Simulation summary

cubic BiSmRa₂O₆ [No. 225] was studied in r2SCAN, where its bulk modulus B0 equals 123 GPa.
triclinic Li₃BP₂O₈ [No. 2] was studied in r2SCAN, where its bulk modulus B0 equals 71 GPa.
Within r2SCAN, Fe4ZnB4 [Immm] is found to have a bulk modulus B0 of 219 GPa.
trigonal ZrCdTeO₆ [No. 149] was studied in r2SCAN, where its bulk modulus B0 equals 120 GPa.
trigonal barium hydride nitride (Ba₂NH) [No. 164] was studied in r2SCAN+rVV10, where its bulk modulus B0 equals 35 GPa.
tetragonal V₂ZrSrO₈ [No. 82] was studied in r2SCAN, where its bulk modulus B0 equals 151 GPa.
orthorhombic Ga₃Ni₂Li [No. 71] was studied in r2SCAN, where its bulk modulus B0 equals 125 GPa.
Within r2SCAN, cubic Pd₂MgY [No. 225] is found to have a bulk modulus B0 of 96 GPa.
GeF2 [P212121] was studied in r2SCAN, where its bulk modulus B0 equals 13 GPa.
c-boron nitride was studied in r2SCAN, where its bulk modulus B0 equals 392 GPa. As measured, BN (F-43m) has a bulk modulus of 400 GPa (cubic).
Within r2SCAN+rVV10, rhombohedral barium fluosilicate (BaSiF₆) [No. 148] is found to have a bulk modulus B0 of 54 GPa.
Within r2SCAN, rhombohedral Ni₁₂SrB₆ [No. 166] is found to have a bulk modulus B0 of 186 GPa.